crystal  space group  case  theory  E_vac − E_VBM [eV]
Al₂InAs₃  Cc, No. 9  (010) face, 18.5 Å thick  SOGGA  5.09
Ca₂GeS₄  Fddd, No. 70  (001) face, 11.3 Å thick  r²SCAN  6.35
In3Ga2P2As3  Cm  (010) surface, 8.2 Å film  HISS  5.73
Li3CuCl4  R3m  (11-20) surface, 5.7 Å film  HLE16  7.22